First-principles data

| compound | space group | case | theory | result |
|---|---|---|---|---|
| hcp Cu | P63/mmc | neutral N interstitial, 36-atom cell | r²SCAN | largest host-atom relaxation distance 0.124 angstrom |
| ordered Ta0.5Nb0.5P(100) surface | No. 44 | 8.3 Å thick layer | MACE-MPA-0 (machine-learned potential) | surface formation energy 2.08 J m-2 |